ferroelectric orthorhombic HfO2, complex of a La atom occupying a Hf lattice site and a Ta atom occupying a Hf lattice site (La_{Hf}–Ta_{Hf}), charge +1, spin 1/2, about C1 symmetry, nucleus: O with 1 O at 2.07 Å, 2 Hf at 2.08 to 2.09 Å and 1 La at 2.31 Å, with the most spin
functional: PBEsol on HSE06 geometries
remark: a lower, rearranged state exists; the electron may be partly the host's own
isotropic part of the ¹⁷O hyperfine tensor: -38.0 MHz
A_dip(¹⁷O) (A∥ = A_iso + 2A_dip): -68.8 MHz
¹⁷O nuclear quadrupole coupling e²Qq/h: -6.61 MHz
net spin within the atom's Voronoi cell: 0.429 electrons

theta-Al2O3, complex of a N atom occupying an O lattice site and an O-site vacancy (N_{O}–V_{O}), charge 0, spin 1/2, on the O site with 3 Al at a mean 1.83 Å and the O site with 4 Al at a mean 1.93 Å, about Cs symmetry, nucleus: O with 4 Al at 1.78 to 1.99 Å, 1.78 Å from the atom with the most spin
functional: hybrid DFT (HSE06)
remark: this charge is never the stable one
isotropic part of the ¹⁷O hyperfine tensor: -20.6 MHz
A_dip(¹⁷O) (A∥ = A_iso + 2A_dip): -3.64 MHz
¹⁷O nuclear quadrupole coupling e²Qq/h: -1.07 MHz
asymmetry of the EFG tensor: 0.21
net spin within the atom's Voronoi cell: 0.021 electrons
spin-up minus spin-down s occupation in the atom's PAW sphere: 0.002 electrons